{"compound": "Ga6As5Sb", "space_group": "Pm", "method": "PBEsol", "formation energy [eV/atom]": -0.26}
{"compound": "Zn2TiTe4", "space_group": "I-42m", "method": "LDA", "volume [Å³/atom]": 29.2}
{"compound": "Ta3B2", "space_group": "P4/mbm", "method": "PBEsol", "volume [Å³/atom]": 12.4}
{"compound": "Ag2CuSiO4", "space_group": "I-4", "method": "SevenNet-0 (machine-learned potential)", "remark": "without LO-TO splitting", "highest zone-center phonon frequency [cm-1]": 790}
{"compound": "barium orthogermanate", "space_group": "Ama2", "method": "r2SCAN", "formation energy [eV/atom]": -2.69}
{"compound": "Ti5Mg4", "space_group": "I4/mmm", "method": "MACE-MPA-0 (machine-learned potential)", "remark": "without LO-TO splitting", "highest zone-center phonon frequency [cm-1]": 262}
{"compound": "VCrPt6", "space_group": "P4/mmm", "system": "-0.75% (001) biaxial strain", "method": "BEEF-vdW", "volume [Å³/atom]": 15.1}
{"compound": "Sc2S2Se", "space_group": "R-3m", "method": "SCAN+rVV10", "mean electron effective mass [m_e]": 0.85}
{"compound": "NaLiWO4", "space_group": "I-4", "method": "WC", "volume [Å³/atom]": 16.6}
{"compound": "La3Co2Sn7", "space_group": "Cmmm", "method": "GAM", "density of states within about 0.4 eV of the Fermi level [states/eV per atom]": 0.665}
{"compound": "PtRhCo8", "space_group": "P4/m", "system": "+3% (001) biaxial strain", "method": "PBEsol", "density of states within about 0.2 eV of the Fermi level [states/eV per atom]": 1.229, "spin polarisation near the Fermi level [%]": -65.31, "largest spin moment on one atom [μB]": 1.707, "mean in-plane stress, positive in tension [GPa]": 6.373}
{"compound": "ScGaAl2As4", "space_group": "C2/m", "method": "HSE06", "calculated band gap [eV]": 0.00}
{"compound": "Ge3Sn6C", "space_group": "R3m", "method": "PET-OMAD-S (machine-learned potential)", "lowest optical phonon at the zone centre (negative if imaginary) [cm⁻¹]": 25.93}
{"compound": "Lu3O", "space_group": "R-3c", "system": "constrained to the Y3O lattice", "method": "vdW-DF2", "density of states within about 0.2 eV of the Fermi level [states/eV per atom]": 1.033}
{"compound": "La5AgSe8", "space_group": "I-4", "method": "BEEF-vdW", "mean electron effective mass [m_e]": 1.03}
{"compound": "barium metaniobate", "space_group": "Pmma", "system": "+1.2% (001) biaxial strain", "method": "PBEsol", "energy relative to the unstrained cell [meV/atom]": 3.681, "mean in-plane stress, positive in tension [GPa]": 3.572}